compound, space group, theory, minimum optical phonon frequency ω_min at the Γ point (imaginary modes negative) [cm^-1]
Zr4GaN3, Pm-3m, MACE-MPA-0 (machine-learned potential), 78.73
ScZnGa5, P4/mmm, HSE06 hybrid DFT, 55.31